Simulation summary

Q: What does r²SCAN on r²SCAN+rVV10 geometries give for a Br atom (in Br3Si; bonded to Si, and to Ti of the surface; one of 2 alike) of reacted SiBr4 (split into Br3Si (on Ti) and Br (on Ti)) on bare, unpassivated (100) TiN (coverage 0.86 per nm²) (remark: other products may be lower)?
A: The ground-state q<sub>Bader</sub>(Br) is -0.65 e, the Bader charge on Br in the core-hole state, including the charge of the hole is -0.02 e and the ΔN<sub>Bader</sub> of the adsorbate (core-hole state minus ground state, overestimates charge transfer) is 0.50.

Q: What does r²SCAN give for the V_Os–Br complex in OsAl (space group Pm-3m) (Br next to 8 Al and 6 Os)?
A: The Br Bader charge is -0.78 e and the QTAIM atomic basin volume of Br is 19.4 Å^3.

Q: What does r²SCAN give for an excess bromine atom in a-Ta<sub>36</sub>Si<sub>14</sub>N<sub>50</sub> (in one cell, at the highest saddle of the easiest endless path, with nearby atoms Si 2.23, Si 2.27, Ta 2.72, Ta 2.88, Ta 3.35, Ta 3.38, Ta 3.40 Å away) (remark: a learned potential made the glass)?
A: The q<sub>Bader</sub>(Br) is -0.79 e, the estimated partial volume per Br atom is 12.3 Å^3 and the maximum host-atom displacement (Ta atom) is 1.83 Å.

Q: What does r²SCAN give for an extra Br atom in amorphous Ru50Ta50 (in one cell, at the highest saddle of the easiest endless path, with nearby atoms Ru 2.43, Ta 2.49, Ta 2.50, Ru 2.53, Ta 2.62, Ru 2.70, Ru 2.76 Å away) (remark: a learned potential made the glass)?
A: The q<sub>Bader</sub>(Br) is -0.71 e, the estimated partial volume per Br atom is 22.3 Å^3 and the maximum host-atom displacement (Ta atom) is 0.94 Å.

Task: estimate the r²SCAN on r²SCAN+rVV10 geometries result for a Br atom (bonded to C of the surface; accepting an H bond from O) of reacted HBr (split into CH3Br (with CH3 from the slab, with no bond to the surface) and H (on O)) on (101) surface of α-cristobalite SiO<sub>2</sub> with OCH<sub>3</sub> at a coverage of 4.9 nm⁻² (coverage 0.61 per nm²) (remark: other products may be lower).
Answer: ground-state q<sub>Bader</sub>(Br) -0.18 e, Bader charge on Br in the core-hole state, including the charge of the hole 0.39 e and ΔN<sub>Bader</sub> of the adsorbate (core-hole state minus ground state, overestimates charge transfer) 0.43

Task: estimate the r²SCAN result for interstitial Br in CoSi (space group P213) (most stable site, Br next to 3 Co and 3 Si, host Co displaced off the lattice sites).
Answer: Br Bader charge -0.71 e and QTAIM atomic basin volume of Br 15.3 Å^3